Calculated properties

Within TM, Ga2Al2NSb3 (space group #5) (remark: doubtful: the cell isn't fully relaxed) is found to have an energy of formation of -0.14 eV/atom.
SrAg2Te2 (space group C2/c) was studied in SevenNet-l3i5 (machine-learned potential), where its volume equals 31.5 Å³/atom.
Au3GaTe4 (space group #121) was studied in r²SCAN, where its density equals 8.113 g/cm³, its mean distance to the nearest neighbour equals 2.671 Å, its lattice constant a equals 6.186 Å, its lattice constant c equals 12.53 Å and its mean distance from the Au site to its 4 nearest neighbours equals 2.703 Å.
Within rSCAN, TaTiCo6 (space group #107) is found to have a net moment of 0.72 μB/atom.